First-principles data

| crystal | symmetry | system | theory | electronic DOS in a window of about ±0.2 eV centered on the Fermi energy [states/eV per atom] |
|---|---|---|---|---|
| ScB3N4 | Imm2 | on the lattice of AlB3N4 | PBE+D3(BJ) | 0.201 |